DFT results

* lone Cu adatom on the Pb-alloyed Ta(110) surface, with Pb in 25% of top-layer sites: r2SCAN+rVV10 (remark: the added element's arrangement is assumed) distance to the nearest Ta atom (at its lowest site) 2.61 Å, height above the clean surface's outermost atom (at its lowest site) 1.23 Å, Bader charge (at its lowest site) -0.42 e, magnitude of its Hirshfeld spin moment (at its lowest site) 0.00 μB